Computed values

We ran GGA-PBE on ScMg2Se3F (P-6m2) (biaxially strained by +3% in the (0001) plane) and found that its energy relative to the unstrained cell is 16.29 meV/atom and its mean in-plane stress, positive in tension is 4.508 GPa.
When SnWSe4 (P2/m) is calculated with r²SCAN+rVV10 (remark: doubtful: it includes the strain energy of another functional's geometry), the formation energy is -0.33 eV/atom.
When Mn3Ir (P6_3/mmc) is calculated with PET-OMAD-S (machine-learned potential), the lowest optical phonon at the zone centre (negative if imaginary) is 113.5 cm⁻¹.
We ran HSE06@PBE on ordered In0.5Al0.5N (P3m1) and found that its computed band gap is 2.04 eV. Experiment gives In0.5Al0.5N (alloy, wurtzite, P63mc) an optical gap of 2.56 eV (film, sputtered on sapphire, degenerate n-type 10^20-10^21 cm-3, Burstein-Moss shifted).